DFT results

r2SCAN+rVV10//rev-vdW-DF2 predicts that Mo(acac)3(ad) → Mo(CH₃C(O)CC(CH₃)O)(acac)2(ad) + H(ad) at the molybdenum (110) surface (acac: acetylacetonate) (remark: this method puts whole depositions too far uphill) has a ΔE_rxn (species adsorbed separately) of -0.18 eV.
rev-vdW-DF2//r2SCAN+rVV10 predicts that the etch step (*Si)GeI3 + I(g) → *Si• + GeI4(g) (I• breaking the last Ge-Si back bond, from the Ge side) on Si(111), with one H on each top Si atom (1.15 nm² cell) (remark: not checked against measurements; without the halogen atom's spin-orbit coupling) has an E_rxn, isolated reactants to isolated products of 0.04 eV.
rev-vdW-DF2//r2SCAN+rVV10 predicts that the reaction CoCp2 → C10H9Co* + H* (by C-H scission; CoCp2 = bis(cyclopentadienyl)cobalt) on Ru (0001), bare (1.01 nm² cell) (remark: not checked against measurements) has a reaction energy before product desorption, relative to the separated reactants of -2.33 eV.
r2SCAN+rVV10//rev-vdW-DF2 predicts that Rh(acac)3 + O → Rh(CH₃C(O)CHC(CH₂)O)(acac)2 + OH (reactants and products adsorbed on Rh(211)) (acac: acetylacetonate) (remark: this method puts whole depositions too far uphill; the slab's lower magnetic state isn't used) has a ΔE_rxn (species adsorbed separately) of -2.25 eV.